DFT results

| compound | space group | system | functional | result | experimental value |
|---|---|---|---|---|---|
| tetragonal SrCo4Si2 | P4/nmm, tetragonal | - | r2SCAN meta-GGA | shear modulus 41 GPa; Young's modulus 97 GPa | - |
| trigonal CuTe | P3m1, trigonal | - | r2SCAN meta-GGA | net magnetic moment 0.00 μB/atom | - |
| rhombohedral PdSi9 | R-3m, rhombohedral | - | r2SCAN meta-GGA | shear modulus 55 GPa; Young's modulus 141 GPa | - |
| tetragonal ZnV2O4 | I4_1/a, tetragonal | - | r2SCAN+U | density 5.16 g/cm³; energy above competing phases -46 meV/atom | ZnV2O4 (Fd-3m): density = 5100 kg/m³ |
| triclinic In4Sn3O12 | P-1, triclinic | - | HSE06 hybrid DFT | formation energy -1.61 eV/atom | - |
| triclinic Ti5WPt7Ge5Sb2 | P1, triclinic | - | r2SCAN meta-GGA | density 10.50 g/cm³; energy above competing phases 105 meV/atom; cohesive energy 5.52 eV/atom | - |
| ZnInF3 | Pm-3m | interstitial H | the study of a defect in DD-RSH-CAM (with r2SCAN's lattice and size correction) | interstitial hydrogen's donor level below the conduction-band bottom, by DD-RSH-CAM 1.50 eV; defect's acceptor level by DD-RSH-CAM, above the valence-band top 3.04 eV; defect's deepest level by DD-RSH-CAM, from the nearer band edge 1.50 eV; formation energy of interstitial H⁺ at the valence-band top, from H2 gas, by DD-RSH-CAM -1.04 eV | - |
| trigonal Sc2Ti6TaN9 | P-31m, trigonal | (11-22) slab, slab: large | RPBE | adsorption energy of H by RPBE -0.32 eV | - |
| Cu2CdSnTe4 | P21 | - | a learned potential, on a structure that the potential relaxed and DFT didn't | volume by a learned potential, on a structure that it relaxed and DFT didn't 29.02 Å³ per atom; formation energy by a learned potential, on a structure that it relaxed and DFT didn't -0.223 eV per atom; energy above rivals by a learned potential, on a structure that it relaxed and DFT didn't 59 meV per atom | - |
| monoclinic PtAg2 | C2/m, monoclinic | - | r2SCAN+rVV10 | volume 16.2 Å³/atom | - |
| Ta3Co3Sb4 | I-43d | - | r2SCAN+rVV10 | shear modulus 64 GPa; Young's modulus 171 GPa | - |
| trigonal Ga5As3Te3 | P31m, trigonal | - | r2SCAN meta-GGA | formation energy -0.38 eV/atom | - |